Simulation summary

monoclinic HfO2 in P21/c, Mo on Hf's site, charge +1, spin 1/2, about C1 symmetry, nucleus: O with 1 Mo at 1.89 Å and 2 Hf at 2.16 to 2.20 Å, 1.89 Å from the atom with the most spin / PBEsol on HSE06 geometries / ¹⁷O isotropic hyperfine coupling constant: 3.46 MHz / oxygen-17 anisotropic hyperfine constant b, defined by A∥ = a + 2b: -6.91 MHz / ¹⁷O quadrupolar coupling constant C$_{Q}$: 2.82 MHz / spin density integrated over the atom's Voronoi cell: 0.034 electrons
α-quartz SiO2 in P3221, P on Si's site next to a vacancy of O, charge 0, spin 1/2, about C1 symmetry, nucleus: O with 2 Si at 1.61 to 1.64 Å, 1.64 Å from the atom with the most spin, the higher in isotropic coupling's size of 2 such / DD-PBE0 on HSE06 geometries / ¹⁷O isotropic hyperfine coupling constant: -50.1 MHz / oxygen-17 anisotropic hyperfine constant b, defined by A∥ = a + 2b: -12.7 MHz / ¹⁷O quadrupolar coupling constant C$_{Q}$: -4.71 MHz / spin density integrated over the atom's Voronoi cell: 0.075 electrons
θ-aluminium oxide in C2/m, monoclinic, missing O atom (v$_\text{O}$), charge +1, spin 1/2, on the O site with 3 Al at a mean 1.83 Å, about Cs symmetry, nucleus: O with 3 Al at 1.74 to 1.89 Å, 1.74 Å from the atom with the most spin, mean of 2 alike / PBEsol on HSE06 geometries (remark: this charge is never the stable one) / ¹⁷O isotropic hyperfine coupling constant: -26.9 MHz / oxygen-17 anisotropic hyperfine constant b, defined by A∥ = a + 2b: -5.86 MHz / ¹⁷O quadrupolar coupling constant C$_{Q}$: 3.76 MHz / spin density integrated over the atom's Voronoi cell: 0.039 electrons
β-gallia, Cu dopant on a Ga site (Cu$_\text{Ga}$), charge +1, spin 3/2, on the Ga site with 6 O at a mean 2.00 Å, about Cs symmetry, nucleus: O with 2 Ga at 1.93 Å and 1 Cu at 2.03 Å, 2.03 Å from the atom with the most spin / PBEsol on HSE06 geometries (remark: not a gapped ground state in this method) / ¹⁷O isotropic hyperfine coupling constant: -29.3 MHz / oxygen-17 anisotropic hyperfine constant b, defined by A∥ = a + 2b: -19.9 MHz / ¹⁷O quadrupolar coupling constant C$_{Q}$: -1.84 MHz / spin density integrated over the atom's Voronoi cell: 0.524 electrons
monoclinic IGZO in P2/m, monoclinic, F at an interstitial site (F$_\text{i}$), Ga and Zn ordered in rows, charge +2, spin 3/2, about Cs symmetry, nucleus: O with 1 Ga at 1.90 Å and 2 Zn at 1.98 to 2.02 Å, 6.61 Å from the atom with the most spin, mean of 2 alike / r²SCAN on HSE06 geometries (remark: in a test radical the isotropic part was over 25% off the all-electron value) / ¹⁷O isotropic hyperfine coupling constant: -21.4 MHz / oxygen-17 anisotropic hyperfine constant b, defined by A∥ = a + 2b: -17.1 MHz